Calculated properties

Task: estimate the DFT (PBEsol) result for KAsF4 in No. 5 (+1.5% biaxial strain in the (001) plane).
Answer: strain energy 0.644 meV atom⁻¹ and average in-plane stress (tensile positive) 0.382 GPa

Task: estimate the PET-MAD-S 1.6 (machine-learned potential) result for NaLiSnF6 in No. 149.
Answer: mean atomic volume 12.0 Å³ per atom

Q: What does DFT (PBEsol) give for LaY3Pd4O10 in Pm (+2.4% biaxial strain in the (001) plane)?
A: The mean atomic volume is 12.8 Å³ per atom.

Q: What does DFT (LDA) give for BaSrZnMoO6 in No. 216?
A: The CBM effective mass is 1.41 m₀.

Task: estimate the HLE16 result for K2SnCl2I4 in No. 12.
Answer: CBM effective mass 0.69 m₀

Task: estimate the MS-PBEl result for ordered Zr0.5Ti0.5O2 in No. 5 (-1.5% biaxial strain in the (001) plane) (remark: doubtful).
Answer: strain energy 3.452 meV atom⁻¹ and average in-plane stress (tensile positive) -3.393 GPa

Task: estimate the optB88-vdW result for Zr2TiN in No. 71.
Answer: theoretical bandgap energy 0.00 eV

Task: estimate the MACE-MPA-0 (machine-learned potential) result for CsPdH3 in P63/mmc.
Answer: stiffness matrix element C44 2.93 GPa and Poisson's ratio (Voigt–Reuss–Hill average) 0.336